Simulation summary

formula	symmetry	case	method	remark	result
Sn3ZrS8	C2/m, no. 12	-	PBE+D3(BJ)	-	computed energy gap between occupied and unoccupied states 0.177 eV
SnBi2CoO6	R3, no. 146	neutral oxygen monovacancy (site 2 of 2), 30 atoms per supercell	HSE06	-	computed energy gap between occupied and unoccupied states 1.706 eV; total magnetization of the cell 9 μ_B; largest local magnetic moment (spin contribution) 2.719 μ_B
TiSi2C3	P63mc, no. 186	nitrogen-for-carbon substitution (next to 4 Si), doped with 16.7% nitrogen	HSE06	-	computed energy gap between occupied and unoccupied states 0.000 eV
4H-SnSe2	P63mc	neutral H interstitial, under -3% of biaxial strain in the (0001) plane, 24-atom cell	rVV10	-	computed energy gap between occupied and unoccupied states 0.000 eV
GeSi7	P-43m	neutral Cu interstitial, 32-atom cell	GFN1-xTB (tight binding)	-	computed energy gap between occupied and unoccupied states 0.000 eV
calcium hexaboride	Pm-3m, no. 221	neutral boron monovacancy, 56 atoms per supercell	r2SCAN	-	computed energy gap between occupied and unoccupied states 0.000 eV
marcasite ruthenium diphosphide	-	cobalt-for-ruthenium substitution, doped with 12.5% cobalt	PBE	doubtful: the moment doesn't fit the electron count, so bands are partly filled on this k-mesh	computed energy gap between occupied and unoccupied states 0.000 eV
InGaAlSb3	Pmm2	Se substituting for Sb (site 4 of 6), 1 in 12	PBEsol	-	computed energy gap between occupied and unoccupied states 0.000 eV
Ge5Si	Cm, no. 8	neutral germanium monovacancy (next to 3 Ge and 1 Si), 30 atoms per supercell	PBEsol	-	computed energy gap between occupied and unoccupied states 0.000 eV
BC8 silicon	-	neutral hydrogen interstitial, 32 atoms per supercell	GFN1-xTB (tight binding)	-	computed energy gap between occupied and unoccupied states 0.000 eV
H4MgZnO4	C2/m, no. 12	copper-for-magnesium substitution, 1 of 4 replaced	HSE06	-	computed energy gap between occupied and unoccupied states 4.170 eV; total magnetization of the cell 1 μ_B; largest local magnetic moment (spin contribution) 0.775 μ_B
chalcopyrite zinc germanium arsenide	-	-	PBE	-	computed energy gap between occupied and unoccupied states 0.018 eV
TiS2	I41/amd	neutral S interstitial, 24-atom cell	LDA	-	computed energy gap between occupied and unoccupied states 0.069 eV
AlGa3InSb5	Cm, no. 8	neutral antisite aluminum on the gallium sublattice (site 2 of 3), 30 atoms per supercell	PBE	-	computed energy gap between occupied and unoccupied states 0.000 eV
Sn2RbAsBr2	P-6m2, no. 187	sulfur-for-bromine substitution, 1 of 8 replaced	PBE	-	computed energy gap between occupied and unoccupied states 0.000 eV
PdTl2Cl4	P4/mmm, no. 123	zinc-for-thallium substitution, 1 of 8 replaced	PBEsol	-	computed energy gap between occupied and unoccupied states 0.000 eV